Simulation summary

[LAK] H on O's site in a stack of monoclinic HfO2(010) between Mo(110) electrodes, 1.8 Å from the electrode's outer plane at interface 1, at a site bonded to 2 Hf + 2 Mo, 9.4×10¹³ per cm² (remark: one site in one model; the defect moves or rebonds away from this site; not checked against measurements): defect formation energy for electrons exchanged with the electrode Fermi level, with respect to H₂ and O₂ molecules = 3.93 eV
[DFT-PBEsol] interstitial O in a stack of a-HfO₂ between W(110) electrodes, O-enriched by 6.2 per nm², 3.4 Å inside the electrode from interface 1, 8.8×10¹³ per cm² (remark: one site in one model; includes a wider rearrangement of the stack; not checked against measurements): defect formation energy at the electrode Fermi level, referenced to O₂ molecules = -0.14 eV
[DFT-HSE06] vacant O site in a stack of non-crystalline HfO₂ between TiN(001) contacts with 5.2×10¹⁴ more O atoms per cm², 5.6 Å from the electrode's outer plane at interface 2, in the amorphous HfO2, at a site bonded to 3 Hf, 8.6×10¹³ per cm² (remark: one site in one model; the defect moves or rebonds away from this site; includes another atom's leaving its site; includes a wider rearrangement of the stack; not checked against measurements): defect formation energy at the electrode Fermi level, referenced to O₂ molecules = 1.92 eV, scavenging energy of this site's O into the electrode onto an inner N site, the displaced N moving towards or into the interface (negative if favorable) = 2.59 eV, energy cost of taking O from this site to the nearer interface (negative = energy gain) = 0.43 eV
[DFT-HSE06] vacant O site in a stack of non-crystalline Al₂O₃ between TiN(001) contacts with 5.2×10¹⁴ more O atoms per cm², 7.6 Å from the electrode's outer plane at interface 1, in the amorphous Al2O3, at a site bonded to 3 Al, 8.6×10¹³ per cm² (remark: one site in one model; includes another atom's leaving its site; includes a wider rearrangement of the stack; a lone defect's would differ; not checked against measurements): defect formation energy at the electrode Fermi level, referenced to O₂ molecules = 3.38 eV, energy change on transferring O from this site to an interstitial site within the gate metal (negative if favorable) = 5.11 eV, E_scav(O), this site → pre-existing V_N in the electrode (negative = exothermic) = -1.08 eV, energy cost of taking O from this site to the nearer interface (negative = energy gain) = 1.37 eV
[DFT-r2SCAN] interstitial H in a stack of amorphous HfO2 and amorphous SiO2 between TiN(001) electrodes with 1.7 more O per nm², 10.4 Å from the electrode's outer plane at interface 2 (with the amorphous SiO2) and 0.5 Å from the boundary between the oxides, in the amorphous SiO2, 8.6×10¹³ per cm² (remark: one site in one model; includes a wider rearrangement of the stack; only one void was searched; not checked against measurements): defect formation energy at the electrode Fermi level, referenced to H₂ molecules = 0.35 eV
[DFT-PBEsol] Al on Hf's site in a stack of amorphous HfO2 between Ti3AlC(001) electrodes, 2.9 Å from the electrode's outer plane at interface 1, at a site bonded to 1 Al + 5 O, 7.2×10¹³ per cm² (remark: one site in one model; includes a wider rearrangement of the stack; not checked against measurements): ΔH_f at the electrode Fermi level vs. fcc Al and hcp Hf = 1.30 eV
[DFT-PBEsol] O_i in an Pt(111)/a-HfO₂/Pt(111) stack, 1.9 Å from the electrode's outer plane at interface 2, 9.9×10¹³ per cm² (remark: one site in one model; includes a wider rearrangement of the stack; not checked against measurements): defect formation energy at the electrode Fermi level, referenced to O₂ molecules = -1.55 eV
[DFT-PBEsol] Cl on O's site in a stack of orthorhombic Hf0.5Zr0.5O2 between TiN(111) electrodes with 5.6 more O per nm², 1.5 Å from the electrode's outer plane at interface 1, at a site bonded to 2 Hf + 3 Ti, 6.3×10¹³ per cm² (remark: one site in one model; not checked against measurements): defect formation energy for electrons exchanged with the electrode Fermi level, with respect to Cl₂ and O₂ molecules = 4.89 eV
[DFT-HSE06] interstitial H in a stack of amorphous ZrO2 between Pt(111) electrodes, 2.2 Å from the electrode's outer plane at interface 1, 9.9×10¹³ per cm² (remark: one site in one model; includes a wider rearrangement of the stack; run without spin; not checked against measurements): defect formation energy at the electrode Fermi level, referenced to H₂ molecules = -0.64 eV
[DFT-PBEsol] O interstitial in an O-enriched TaN(001)/a-HfO₂/TaN(001) stack (+4.8 O/nm²), 2.2 Å from the electrode's outer plane at interface 1, 8.0×10¹³ per cm² (remark: one site in one model; not checked against measurements): defect formation energy at the electrode Fermi level, referenced to O₂ molecules = -3.22 eV
[DFT-r2SCAN] interstitial H defect in a metal/orthorhombic Hf₀.₅Zr₀.₅O₂/metal sandwich with W(001) as both electrodes, 8.1 Å from the electrode's outer plane at interface 1, in the orthorhombic Hf0.5Zr0.5O2, 7.5×10¹³ per cm² (remark: one site in one model; only one void was searched; not checked against measurements): defect formation energy at the electrode Fermi level, referenced to H₂ molecules = 0.63 eV
[DFT-r2SCAN] C on O's site in a stack of monoclinic ZrO2(010) between TiN(001) electrodes, 3.1 Å from the electrode's outer plane at interface 1, in the monoclinic ZrO2, at a site bonded to 1 Ti + 2 Zr, 9.2×10¹³ per cm² (remark: one site in one model; the defect moves or rebonds away from this site; includes a wider rearrangement of the stack; not checked against measurements): energy of formation with respect to graphite and isolated O₂ molecules, with the Fermi level set by the electrode = 5.84 eV
[LAK] interstitial nitrogen in an amorphous SiO₂ stack between TaN(001) electrodes, enriched by 4.0 O per nm², 2.0 Å from the electrode's outer plane at interface 1, 8.0×10¹³ per cm² (remark: one site in one model; includes a wider rearrangement of the stack; not checked against measurements): defect formation energy at the electrode Fermi level, referenced to N₂ molecules = -0.69 eV
[DFT-r2SCAN] O vacancy in an O-enriched stack of amorphous Al₂O₃ between W(110) electrodes, 6.2 extra O per nm², 1.4 Å from the electrode's outer plane at interface 2, at a site bonded to 1 Al + 3 W, 8.8×10¹³ per cm² (remark: one site in one model; not checked against measurements): defect formation energy at the electrode Fermi level, referenced to O₂ molecules = 4.24 eV, energy change on transferring O from this site to an interstitial site within the gate metal (negative if favorable) = 4.62 eV, energy cost of taking O from this site to the nearer interface (negative = energy gain) = 0.14 eV
[LAK] molybdenum-electrode stack, Mo(110)/a-Al₂O₃/Mo(110), with one oxygen vacancy, 3.7 Å from the electrode's outer plane at interface 1, in the amorphous Al2O3, at a site bonded to 3 Al, 8.9×10¹³ per cm² (remark: one site in one model; includes a wider rearrangement of the stack; not checked against measurements): defect formation energy at the electrode Fermi level, referenced to O₂ molecules = 6.83 eV, energy change on transferring O from this site to an interstitial site within the gate metal (negative if favorable) = 6.16 eV, energy cost of taking O from this site to the nearer interface (negative = energy gain) = 2.44 eV
[LAK] O vacancy in an O-enriched stack of amorphous SiO₂ between Mo(110) electrodes, 1.8 extra O per nm², 3.6 Å from the electrode's outer plane at interface 1, in the amorphous SiO2, at a site bonded to 2 Si, 8.9×10¹³ per cm² (remark: one site in one model; includes a wider rearrangement of the stack; not checked against measurements): defect formation energy at the electrode Fermi level, referenced to O₂ molecules = 5.82 eV, energy change on transferring O from this site to an interstitial site within the gate metal (negative if favorable) = 4.80 eV, energy cost of taking O from this site to the nearer interface (negative = energy gain) = 1.75 eV